DFT results

* tetragonal HfZr₃Si₄S₄ [I4mm], Se on the S site (next to 5 Zr), on 1 of 8 sublattice sites: r2SCAN substitutional energy 0.62 eV
* trigonal CuNiSe₂ (copper nickel selenide) [P3m1], neutral Ni monovacancy (next to 3 Ni and 3 Se), 36-atom cell, chemical potentials of the pure elements: PET-OMat-S (machine-learned potential) formation energy E_f 0.44 eV